DFT results

PET-OMat-S (machine-learned potential) predicts that Si4 Ti1 Zr1 [Amm2, #38] has an average volume per atom of 15.6 Å3/atom.

HSE06 gives Co1 Cu3 Ti4 [P4mm, #99] an average volume per atom of 13.9 Å3/atom.

PET-OMat-S (machine-learned potential) gives Ga2 S1 Si1 [I$\bar{4}$2d, #122] ([100] axis strained uniaxially by -1%) an average volume per atom of 22.2 Å3/atom.

PBEsol predicts that Cr1 Pt4 V1 [Pmmm, #47] ([010] axis strained uniaxially by +3%) has an average volume per atom of 14.1 Å3/atom.

r2SCAN predicts that Ba1 Ca2 La1 Ni1 [P4/mmm, #123] has an average volume per atom of 37.2 Å3/atom.

MACE-MPA-0 (machine-learned potential) gives SrCaO2 [I41/amd] (+1.5% uniaxial strain along [110]) an average volume per atom of 16.0 Å3/atom.

LDA gives Al1 C2 Hf1 [P4/mmm, #123] an average volume per atom of 11.0 Å3/atom.

HSE06 predicts that InB3P2Sb2 [P3m1] has an average volume per atom of 18.0 Å3/atom.

r2SCAN0 predicts that Ba2Mg2As2O [I4/mmm] has an average volume per atom of 23.4 Å3/atom.

PET-OMat-S (machine-learned potential) gives Hf2InN [R3m] an average volume per atom of 17.0 Å3/atom.

rVV10 gives AlB2N2P [P3m1] an average volume per atom of 10.7 Å3/atom.

optB86b-vdW predicts that MgTa2Sn [P4/mmm] has an average volume per atom of 18.8 Å3/atom.